{"formula": "pristine Ru(0001)", "case": "reaction Ru(cymene)(chd) → C16H21Ru* + H* (by C-H scission; Ru(cymene)(chd) = (1,3-cyclohexadiene)(p-cymene)ruthenium) at a full inhibitor layer of butanethiol (bound by BuSH → C4H9S* + ½ H2; 5.7 per nm²), less one molecule per cell,, 1.57 nm² cell", "xc": "rev-vdW-DF2//r2SCAN+rVV10", "remark": "not checked against measurements; an unconfirmed saddle", "apparent barrier (transition state vs. separated reactants) [eV]": 0.81, "reaction barrier from the adsorbed state [eV]": 1.53, "E_TS(inhibited) − E_TS(uninhibited), each at its best site [eV]": 2.64}
{"formula": "pristine W(110)", "case": "reaction Mo(NtBu)2(NMe2)2 → Mo(NtBu)(NMe2)2* + NtBu* (Mo(NtBu)2(NMe2)2 = bis(tert-butylimido)bis(dimethylamido)molybdenum) at a full inhibitor layer of butylphosphonic acid (bound by BuPO3H2 → PC4H10O3* + ½ H2; 5.4 per nm²), 1.48 nm² cell", "xc": "r2SCAN+rVV10", "remark": "not checked against measurements; a structure isn't fully relaxed; a surface atom is drawn up, over an unknown barrier; its electronic state is in doubt; the inhibitors move aside, over an unknown barrier; the top may be a constrained point on the way into the layer", "apparent barrier (transition state vs. separated reactants) [eV]": 10.65, "E_TS(inhibited) − E_TS(uninhibited), each at its best site [eV]": 15.82}
{"formula": "amorphous Si3N4 with 4.3 NH2 and 4.3 NH per nm²", "case": "reaction Ru(tmm)(CO)3 → Ru(tmm)(CO)2* + CO (Ru(tmm)(CO)3 = tricarbonyl(trimethylenemethane)ruthenium) at a full inhibitor layer of hexafluoroacetylacetone (enol) (bound by Hhfac + NH2* → C5HO2F6* + NH3; 1.7 per nm²), less one molecule per cell,, 1.16 nm² cell", "xc": "rev-vdW-DF2//r2SCAN+rVV10", "remark": "not checked against measurements; an unconfirmed saddle; its edge-sharing tetrahedra may be unusually reactive; one patch of a glass that a learned potential made; the slab has a lower form", "apparent barrier (transition state vs. separated reactants) [eV]": 1.22, "reaction barrier from the adsorbed state [eV]": 1.88, "E_TS(inhibited) − E_TS(uninhibited), each at its best site [eV]": 0.24}
{"formula": "amorphous SiO2 film surface with an areal OH density of 4.1/nm²", "case": "reaction [C5H9O2]* + Mo(CO)6 → [C5H9O2]Mo(CO)5* + CO at a full inhibitor layer of pivalic acid (bound by tBuCOOH + OH* → C5H9O2* + H2O; 2.8 per nm²), 1.45 nm² cell", "xc": "r2SCAN+rVV10", "remark": "not checked against measurements; one patch of a glass that a learned potential made; the slab has a lower form", "apparent barrier (transition state vs. separated reactants) [eV]": 0.92, "reaction barrier from the adsorbed state [eV]": 1.47, "ΔE_rxn (separated reactants → adsorbed products) [eV]": 0.60, "energy of the separated products relative to the separated reactants [eV]": 0.55}
{"formula": "amorphous Al2O3 film surface with an areal OH density of 7.2/nm²", "case": "reaction O-H* + MoCl5 → O-MoCl4* + HCl at a full inhibitor layer of benzotriazole (bound by benzotriazole + OH* → C6H4N3* + H2O; 3.6 per nm²), less one molecule per cell,, 1.11 nm² cell", "xc": "r2SCAN+rVV10", "remark": "not checked against measurements; from a constrained structure, not a true saddle; one patch of a glass that a learned potential made; the slab has a lower form; the true top may be higher", "apparent barrier (transition state vs. separated reactants) [eV]": -0.45, "reaction barrier from the adsorbed state [eV]": 1.11, "E_TS(inhibited) − E_TS(uninhibited), each at its best site [eV]": 0.87}
{"formula": "pristine Cu(111)", "case": "reaction RuO4 → RuO3* + O* at a full inhibitor layer of methanesulfonic acid (bound by MeSO3H → CH3SO3* + ½ H2; 5.4 per nm²), less one molecule per cell,, 1.48 nm² cell", "xc": "optB88-vdW//r2SCAN+rVV10", "remark": "not checked against measurements; the inhibitors move aside, over an unknown barrier; the reference layer relaxed to a lower form", "apparent barrier (transition state vs. separated reactants) [eV]": -0.15, "reaction barrier from the adsorbed state [eV]": 1.29, "E_TS(inhibited) − E_TS(uninhibited), each at its best site [eV]": 1.75, "ΔE_rxn (separated reactants → adsorbed products) [eV]": -0.43}
{"formula": "amorphous HfO2 film surface with an areal OH density of 6.7/nm²", "case": "reaction [C2F3O2]* + HfCp(NMe2)3 → NMe2* + [C2F3O2]Hf(C5H5)(NMe2)2* (HfCp(NMe2)3 = (cyclopentadienyl)tris(dimethylamido)hafnium) at a full inhibitor layer of CF3COOH (bound by CF3COOH + OH* → C2O2F3* + H2O; 4.2 per nm²), 1.19 nm² cell", "xc": "HSE06-D3(BJ)//r2SCAN+rVV10", "remark": "not checked against measurements; an unconfirmed saddle; one patch of a glass that a learned potential made", "apparent barrier (transition state vs. separated reactants) [eV]": 0.86, "reaction barrier from the adsorbed state [eV]": 1.46}